Calculated properties

With r2SCAN+rVV10 on rev-vdW-DF2 geometries, we obtain for an ordered monolayer of the amine C8H19N (R-NH2 → RNH2*, R = octyl) on bare Mo(110) surface (remark: not checked against measurements; a small difference, which magnifies errors) a reaction energy per added molecule (on going from 3.58 to 4.09 per nm², negative if favourable) of -1.0 eV and a reaction energy per added molecule (on going from 4.09 to 4.77 per nm², negative if favourable) of -1.3 eV.
With DFT-r2SCAN, we obtain for an extra N atom in amorphous TiSi (mean over cells, at the highest saddle of the easiest endless path) (remark: a learned potential made the glass) a distance from N to the nearest host atom of 1.84 Å and a coordination number of N of 5.
With DFT-r2SCAN, we obtain for a substitutional rhenium impurity at the nickel site in B2 nickel monoaluminide (remark: not checked against measurements) an isotropic principal value of the elastic dipole (positive if it expands the crystal) of 6.8 eV.
Calculations on a trivalent silicon center bonded to one Si and two O atoms near the interface in SiO2-covered Si0.75Ge0.25(110) strained to match Si (1.4 Å into the amorphous SiO2 from interface 1, total charge -1, reaction: Si-H + H in a bond of the channel → bare Si + H2) with DFT-r2SCAN (remark: one path at one site in one model; the bonds that change differ from those named; the products have a lower arrangement; the same calculation in HSE06 missed its lab check) yield an energy of the final state relative to the neutral dangling bond alone, H2 in the gas and an electron at the conduction edge of Si0.75Ge0.25 of 0.91 eV.
With B3LYP-D4/C-PCM, we obtain for the fourth transition state in the aqueous cleavage of the Ge-Ge bond of GeHF2-GeH3 (a cluster model of germanium) by F⁻ (3 further explicit waters, etchant at 1 mol/L, associative path; at this point: H transfer) a Ge-Ge distance (bond to the leaving group) of 4.313 Å and a magnitude of the imaginary frequency of 1110 cm-1.
With RPBE, we obtain for CH3F adsorbed on bare C54-TiSi2(001) (coverage 0.64 per nm², intact) (remark: not checked against measurements; the thin slab distorts; the surface is metastable, as it has a lower form) an adsorption energy (negative if bound) of -0.22 eV.
With r2SCAN with half a core hole, we obtain for an O atom (of a hydroxyl; neighbours Zn at 2.02 Å (which has 4 O), In at 2.13 Å (5 O), In at 2.38 Å (5 O); H at 0.970 Å; 0.97 Å from the defect) at interstitial H (charge +1; as a hydroxyl; nearest metals Zn at 2.5 Å, In at 2.5 Å, Zn at 2.7 Å, In at 2.8 Å and Ga at 3.5 Å) in amorphous InGaZnO_x (In/Ga/Zn molar ratio 3/1/2) (remark: such values missed their lab check; a learned potential made the glass; includes a lasting rearrangement of the glass) a shift of the onset of the O K-edge absorption (relative to the same atom without the defect) of 1.87 eV and a shift of the centroid of the O K-edge absorption (relative to the same atom without the defect) of 1.26 eV.
With DFT-r2SCAN, we obtain for Pt on Zr's site in monoclinic ZrO2 [P21/c] (charge 0) (remark: such values missed their lab check, which had only other elements) an initial-state Zr 3d binding-energy shift from the perfect crystal (one atom 3.2 Å from the defect's centre) of 0.05 eV, an initial-state Zr 3d binding-energy shift from the perfect crystal (mean over 2 atoms 3.4 Å from the defect's centre, the lower in value of 2 sorts there) of 0.03 eV, an initial-state Zr 3d binding-energy shift from the perfect crystal (one atom 3.4 Å from the defect's centre, the higher in value of 2 sorts there) of 0.10 eV, an initial-state Zr 3d binding-energy shift from the perfect crystal (one atom 3.6 Å from the defect's centre) of -0.10 eV, an initial-state Zr 3d binding-energy shift from the perfect crystal (one atom 3.7 Å from the defect's centre) of -0.21 eV and an initial-state Zr 3d binding-energy shift from the perfect crystal (one atom 3.8 Å from the defect's centre) of -0.21 eV.
Calculations on ZrSi2-type hafnium disilicide with DFT-r2SCAN (remark: not checked against measurements) yield a ballistic conductance per area (across the (001) plane) of 0.409 ×10¹⁵ S/m², a ballistic conductance per area (across the (100) plane) of 0.356 ×10¹⁵ S/m², a ballistic conductance per area (across the (010) plane) of 0.221 ×10¹⁵ S/m², a ballistic conductance per area (across the (110) plane) of 0.351 ×10¹⁵ S/m², a ballistic conductance per area (across the (101) plane) of 0.379 ×10¹⁵ S/m² and a ballistic conductance per area (across the (011) plane) of 0.402 ×10¹⁵ S/m².
Calculations on surface decomposition of TiF2* to TiF* + F* on the Al termination of Al3Ti(110) with harmonic transition-state theory on RPBE//rev-vdW-DF2 yield a log10 of the forward rate constant in s⁻¹ (200 °C) of 5.7, a log10 of the forward rate constant in s⁻¹ (300 °C) of 7.2, a log10 of the forward rate constant in s⁻¹ (400 °C) of 8.2 and a log10 of the backward rate constant in s⁻¹ (300 °C, per site at unit coverages) of 10.1.
Calculations on the gas-phase reaction SiH2I2 → SiHI + HI with r2SCAN-D4//ωB97M-V (remark: not checked against measurements; the saddle lies below the separated products) yield an activation enthalpy at 298 K (one step) of 220.5 kJ/mol.
With PBEsol on r2SCAN+rVV10 geometries, we obtain for a t-HfO2 (101) slab in vacuum (P42/nmc, 3 cation layers) (indexing cell: 3.6 × 3.6 × 5.2 Å, in-plane lattice: relaxed, reference area: as cut, surfaces: bare) (remark: not checked against measurements; the film left that phase as it relaxed, and what it became depends on the search) an excess energy per surface area (mean of both faces, relative to the crystal) of 0.961 J/m², an energy relative to the bulk monoclinic (P21/c) phase of 581.5 meV per cation and a magnitude of the difference between its faces' vacuum levels of 0.00 eV.
With r2SCAN+rVV10, we obtain for one CO molecule in organosilicate glass (SiCOH) with 25% of its bridges as Si-CH2-Si (Si32C16O48H32 model) (at rest in the lowest-energy site of one cell, centered 2.76 Å from the nearest atom of the pristine glass, shortest contact O–H 2.49 Å) (remark: the glass is a bond-switching model) a Bader charge of the molecule of -0.01 e, a bond length in the molecule of 1.137 Å, a largest displacement of an atom of the glass of 0.16 Å and a strain energy of the glass of 0.00 eV.
With transition-state theory on optB88-vdW//r2SCAN+rVV10, we obtain for Mo(C6H6)2 adsorbed on a full inhibitor layer of acetylacetone (enol) (bound by Hacac → C5H7O2* + ½ H2; 3.4 per nm²), less one molecule per cell, on TiN(100) (clean surface) (A = 1.78 nm² per cell) (remark: not checked against measurements; a structure isn't fully relaxed; its electronic state is in doubt; with estimated vibrations) a Arrhenius activation energy of molecular desorption (250 °C) of 0.53 eV, a log10 of the rate constant of molecular desorption in s⁻¹ (150 °C) of 10.1, a log10 of the rate constant of molecular desorption in s⁻¹ (250 °C) of 11.3 and a log10 of the rate constant of molecular desorption in s⁻¹ (350 °C) of 12.1.
Calculations on a substitutional phosphorus impurity at the nitrogen site in w-aluminum nitride (charge +1, spin 1/2, about C3v symmetry, nucleus: Al with 3 N at 1.85 to 1.88 Å and 1 P at 2.22 Å, 2.22 Å from the atom with the most spin, mean of 3 alike) with DD-PBE0 on HSE06 geometries yield a quadrupole coupling eQVzz/h of ²⁷Al of 6.33 MHz and a net spin on the atom (in its Voronoi cell) of 0.009 electrons.
With ωB97M-V//ωB97X-D3(BJ), we obtain for the POCl2 + Cl⁺ + 2e⁻ channel in the electron ionization of gas-phase POCl3 (remark: not checked against measurements) a thermochemical threshold energy at 0 K of 16.70 eV.
With r2SCAN + Boltzmann transport with a constant relaxation time, we obtain for NiAs-type nickel antimonide (structure optimized with r2SCAN) (remark: this method missed its lab check on Hall coefficients for a constant mean free path; the mean Hall coefficient's sign depends on the scattering that is assumed) an ordinary weak-field Hall coefficient at 295 K (negative if electron-like) (field along a) of 0.814 ×10⁻¹⁰ m³/C, an ordinary weak-field Hall coefficient at 295 K (negative if electron-like) (field along c) of -0.705 ×10⁻¹⁰ m³/C and an ordinary weak-field Hall coefficient at 295 K (negative if electron-like) (averaged over directions) of 0.308 ×10⁻¹⁰ m³/C.
With r2SCAN+rVV10, we obtain for a 5-layer stack of BN in Ab Bc Ca Ac Cb stacking (anion positions in capital letters, lowest atomic plane first) (remark: not checked against measurements) a conduction band minimum relative to the vacuum above (at M) of -1.113 eV, a share of the conduction band minimum on layer 1 from the bottom of 3 %, a share of the conduction band minimum on layer 2 from the bottom of 16 %, a share of the conduction band minimum on layer 3 from the bottom of 36 %, a share of the conduction band minimum on layer 4 from the bottom of 34 % and a share of the conduction band minimum on layer 5 from the bottom of 11 %.
Calculations on cyclo[C(CHCH2)CHCHCHCH](ads) + O(ads) → cyclo[C(CHCH)CHCHCHCH](ads) + OH(ads) on Ru(0001) with rev-vdW-DF2 (remark: not checked against measurements) yield a reaction energy (each species adsorbed separately) of 0.55 eV.
With DD-RSH-CAM, we obtain for a substitutional rhenium impurity at the gallium site in indium gallium zinc oxide [R3m] (remark: spin-orbit coupling matters here, and is left out; less sure for a partly filled d or f shell; the host's gap may be too wide) a transition level above valence band (+1/0) of 3.73 eV and a transition level below conduction band (+1/0) of 0.73 eV.
With collision theory for hard spheres 5 Å across, we obtain for RhCl(PF3)2 + SiH2Cl2 → RhH(SiHCl2)Cl(PF3)2 (gas phase, oxidative addition) (remark: not checked against measurements; no saddle was found, and the real rate may be far lower; may be far slower at low pressure) a log10 of an upper bound on the rate constant in cm³ molecule⁻¹ s⁻¹ (100 °C, high-pressure limit) of -9.6, a log10 of an upper bound on the rate constant in cm³ molecule⁻¹ s⁻¹ (200 °C, high-pressure limit) of -9.5, a log10 of an upper bound on the rate constant in cm³ molecule⁻¹ s⁻¹ (300 °C, high-pressure limit) of -9.5 and a log10 of an upper bound on the rate constant in cm³ molecule⁻¹ s⁻¹ (400 °C, high-pressure limit) of -9.5.
Calculations on single Nb atom on free-standing pristine h-BN monolayer with rev-vdW-DF2 on r2SCAN+rVV10 geometries (remark: not checked against measurements; assumes that the spin changes freely) yield a barrier to pass through the sheet from where it lands of 4.22 eV.
Calculations on silicon atoms randomly occupying titanium lattice sites in titanium [P63/mmc] (6.2 for every 100 atomic sites of the perfect crystal) with LDA on PBEsol geometries yield a density of states at the Fermi level of 1.0 states/(eV atom).
With scalar-relativistic CCSD(T), we obtain for the Ar + V system (two neutral atoms in free space) (lowest-energy state found, classical scattering from the repulsive branch, as a function of c.m. collision energy) (remark: not checked against measurements) a momentum-transfer cross section (at 100 eV) of 3.38 Å², a momentum-transfer cross section (at 300 eV) of 1.92 Å², a momentum-transfer cross section (at 1000 eV) of 0.944 Å² and a momentum-transfer cross section (at 3000 eV) of 0.429 Å².
With DFT-HSE06, we obtain for an O vacancy with added H near the interface of SiO2 on 4H-SiC(11-20) (a-SiO2 side of interface 1, d = 0.6 Å) (remark: one site in one model; the passivant doesn't stay bonded at the defect) a net spin moment (charge state +3) of 0.00 μB, a length of the H atom's shortest bond, to O (charge state +3) of 0.988 Å and an intrinsic atomic orbital (IAO) charge of the H atom (charge state +3) of 0.43 e.
Calculations on a 5-atom Ir cluster on bare RuAl(110) (lowest form found, unreacted with the surface) with r2SCAN+rVV10 (remark: this method missed its lab check; a larger cell may hold a lower, longer shape; the program warned about an electronic state; the slab's magnetism may be an artefact) yield a binding energy per atom against isolated adatoms (positive if bound) of 0.65 eV, an energy to detach one atom as an isolated adatom of 1.05 eV, an energy per atom relative to the bulk metal of 0.86 eV, a binding energy per atom against free atoms (positive if bound) of 6.71 eV and an energy to split into adsorbed clusters of 3 and 2 atoms of 1.00 eV.
Calculations on the reaction [C2H2N3]* + Ru(tmm)(CO)3 → [C2H2N3]Ru(tmm)(CO)2* + CO (Ru(tmm)(CO)3 = tricarbonyl(trimethylenemethane)ruthenium) at a full inhibitor layer of 1,2,4-triazole (bound by triazole + OH* → C2H2N3* + H2O; 3.4 per nm²) on amorphous SiO2 with 4.1 OH per nm² (1.45 nm² cell, gas at 10 Pa) with transition-state theory on optB88-vdW//r2SCAN+rVV10 (remark: not checked against measurements; an unconfirmed saddle; one patch of a glass that a learned potential made; the slab has a lower form; with estimated vibrations) yield a log10 of the net rate per site in s⁻¹, ignoring competing reactions (150 °C) of -14.6, a log10 of the net rate per site in s⁻¹, ignoring competing reactions (250 °C) of -12.1 and a log10 of the net rate per site in s⁻¹, ignoring competing reactions (350 °C) of -10.4.
Calculations on MnP-type RhSb (r2SCAN-optimized geometry with lattice parameters b < a < c) with DFT-PBEsol yield a product ρλ of resistivity and mean free path (constant mean free path, along a) of 23.2 ×10⁻¹⁶ Ω m², a product ρλ of resistivity and mean free path (constant mean free path, along b) of 19.0 ×10⁻¹⁶ Ω m², a product ρλ of resistivity and mean free path (constant mean free path, along c) of 20.9 ×10⁻¹⁶ Ω m² and a product ρλ of resistivity and mean free path (constant mean free path, from the conductivity's mean over directions) of 20.9 ×10⁻¹⁶ Ω m².
With HSE06 on r2SCAN geometries, we obtain for an O atom (bonded to 2 In and 2 Zn at 1.90 to 2.19 Å) in amorphous InGaZnO_x (In/Ga/Zn molar ratio 5/1/3) (pristine, quenched model 1) (remark: such values missed their lab check; a learned potential made the glass) a quadrupole coupling C_Q of ¹⁷O of 1.48 MHz.
With RPBE//rev-vdW-DF2, we obtain for SiCl3I adsorbed on Ni-terminated δ-Ni2Si(100) (axes b < a < c) (remark: the same calculation in rev-vdW-DF2 missed its lab check) an adsorption energy (negative if bound) of -0.21 eV and a formation energy (against HCl(g), SiH4(g), HI(g) and H2(g)) of -2.82 eV.
Calculations on the H + Rh system (two neutral atoms in free space) (state: lowest found, energy reference: free atoms) with scalar-relativistic Hartree-Fock (remark: not checked against measurements) yield an interaction energy (1.2 Å apart) of 0.667 eV and an interaction energy (1.3 Å apart) of -0.391 eV.
With scalar-relativistic Hartree-Fock, we obtain for the Kr + Au system (two neutral atoms in free space) (state: lowest found, energy reference: free atoms) (remark: not checked against measurements) an interaction energy (0.35 Å apart) of 9709.3 eV, an interaction energy (0.4 Å apart) of 6701.0 eV, an interaction energy (0.45 Å apart) of 4726.6 eV, an interaction energy (0.5 Å apart) of 3359.2 eV, an interaction energy (0.6 Å apart) of 1792.3 eV and an interaction energy (0.7 Å apart) of 1039.8 eV.